DFT results

| crystal | theory | remark | E<sub>seg</sub> relative to the most stable bulk Ag site (negative = bound) [eV] |
|---|---|---|---|
| S diffusion along the Σ9 (221)[1-10] STGB in fcc Ag | DFT-r2SCAN | this method missed its lab check | -0.39 |